DFT results

At the the study of a defect in HSE06 (with r²SCAN+rVV10's lattice and size correction) level, boron on the carbon site in triclinic CdC$_{2}$O$_{2}$N$_{2}$H$_{6}$I$_{2}$ [P-1] shows a defect's donor level by HSE06, below the conduction-band bottom of 2.59 eV, a defect's acceptor level by HSE06, above the valence-band top of 1.46 eV and a defect's deepest level by HSE06, from the nearer band edge of 1.46 eV.